Within DFT (r2SCAN), Ca₂Ni₂Si (Fdd2) is found to have a 400–700 nm absorption cross section per volume of a sphere in water in the small-particle limit of 24 μm²/μm³ and a 700–1350 nm absorption cross section per volume of a sphere in water in the small-particle limit of 5.7 μm²/μm³.